{"formula": "a Ga dangling bond (backed by two As and one O) with Si in place of the Ga near the interface of Al2O3 on cation-terminated In0.5Ga0.5As(001)", "case": "0.4 Å into the In0.5Ga0.5As from interface 1, the upper cation-terminated (001) face of In0.5Ga0.5As against Al2O3", "xc": "HISS", "remark": "one site in one model; the defect moves or rebonds away from this site; the same calculation in HSE06 missed its lab check", "+2/+1 trap level above the In0.5Ga0.5As valence band edge [eV]": 0.15, "+1/0 trap level above the In0.5Ga0.5As valence band edge [eV]": 0.48}